Calculated properties

According to SCAN, orthorhombic TiVNb2O8 [Immm, orthorhombic] has a net magnetization of 0.2 μ_B/atom.
At the HSE06 level, rhombohedral sodium manganese trichloride [R-3, rhombohedral] (-1.5% biaxial strain in the (11-20) plane) shows a net magnetization of 1.0 μ_B/atom.
At the PBEsol+SOC level, hexagonal YMnPb [P63/mmc, hexagonal] (on the lattice of ScMnPb) shows a net magnetization of 1.0 μ_B/atom.
At the PBEsol+SOC level, Ba2SrMn2O8 [R-3m] shows a net magnetization of 0.3 μ_B/atom.
At the PBEsol level, tetragonal CoNi2Cu [P4/mmm, tetragonal] shows a net magnetization of 0.7 μ_B/atom.
According to r2SCAN, Fe2Ge [P63/mmc] has a net magnetization of 1.6 μ_B/atom.
At the optB88-vdW level, tetragonal MoCuAl2 [P4/mmm, tetragonal] shows a net magnetization of 0.1 μ_B/atom.
At the rVV10 level, cubic CrAu3 [Pm-3m, cubic] shows a net magnetization of 1.1 μ_B/atom.
At the r2SCAN+rVV10 level, HfVNi2Ge4 [P4mm] shows a net magnetization of 0.2 μ_B/atom.
According to LDA, tetragonal AgMn2InTe4 [I-42m, tetragonal] (-1.5% biaxial strain in the (001) plane) has a net magnetization of 0.0 μ_B/atom.
According to PBEsol+SOC, tetragonal Pt2NiGa [P4/mmm, tetragonal] (+6.75% shear strain between [001] and [100]) has a net magnetization of 0.0 μ_B/atom.
At the r2SCAN+rVV10 level, MnTe [P63mc] (on the lattice of CdTe) shows a net magnetization of 2.5 μ_B/atom.
At the optB88-vdW level, rhombohedral ZrV2N3 [R32, rhombohedral] (on the lattice of ZrNb2N3) shows a net magnetization of 0.1 μ_B/atom.
According to LDA (VWN), Co2Pt2Al [C2/m] has a net magnetization of 0.6 μ_B/atom.
According to LDA+SOC, hexagonal Mn3Ge (+1.6% biaxial strain in the (0001) plane) has a net magnetization of 2.0 μ_B/atom. In the lab, unstrained Mn3Ge (D0_22, I4/mmm) shows a saturation moment per atom of 0.23 μB (298 K, composition Mn3.4Ge).
At the r2SCAN level, cubic BaSrNi2O6 [Fm-3m, cubic] (remark: doubtful) shows a net magnetization of 0.3 μ_B/atom.
At the PBEsol level, L12 CrPd3 (+6.75% shear strain between [110] and [001]) (remark: not the ground state) shows a net magnetization of 0.6 μ_B/atom.
At the optB88-vdW level, CoGe2 [Fm-3m] (on the lattice of CoSi2) shows a net magnetization of 0.0 μ_B/atom.
At the HSE06 level, PtNi3O6 [R3] (+2% biaxial strain in the (0001) plane) shows a net magnetization of 0.0 μ_B/atom.
At the LDA level, tetragonal Mn4Al4SiGe3 [I4mm, tetragonal] shows a net magnetization of 0.6 μ_B/atom.
At the HSE06 level, CrGeS2 [R-3m] (remark: not the ground state) shows a net magnetization of 0.8 μ_B/atom.
At the PBEsol level, cubic MnRhPtSn [F-43m, cubic] shows a net magnetization of 1.1 μ_B/atom.
According to HSE06, orthorhombic ScMnFe2Co2 [Imm2, orthorhombic] (remark: doubtful: it relaxed to a cell whose proportions differ from the given one's by over 8%) has a net magnetization of 2.1 μ_B/atom.
According to AM05, tetragonal LaCo2In2B [P4/mmm, tetragonal] has a net magnetization of 0.2 μ_B/atom.
At the HSEsol level, CoPt5Ni2 [I4/mmm] shows a net magnetization of 0.8 μ_B/atom.
At the PBEsol level, MnCo2AuN [P4/mmm] (on the lattice of MnCo2CuN) shows a net magnetization of 1.0 μ_B/atom.
At the PBEsol level, tetragonal iron dioxide [P42nm, tetragonal] (-0.8% uniaxial strain along [100]) shows a net magnetization of 0.0 μ_B/atom.
At the r2SCAN+rVV10 level, orthorhombic Hf2ZrTa3Cr6 [Cmmm, orthorhombic] shows a net magnetization of 0.7 μ_B/atom.
At the PBEsol level, CaZrCo2 [P4/mmm] (on the lattice of CaZrIr2) shows a net magnetization of 0.1 μ_B/atom.
At the LAK level, tetragonal Ta3FeRh2 [P4/mmm, tetragonal] (on the lattice of Hf3FeRh2) shows a net magnetization of 0.0 μ_B/atom.
According to HSE06, monoclinic Ni2VPO7 [Cm, monoclinic] has a net magnetization of 0.4 μ_B/atom.
At the PBEsol level, orthorhombic VTaO4 [F222, orthorhombic] (remark: not the ground state) shows a net magnetization of 0.0 μ_B/atom.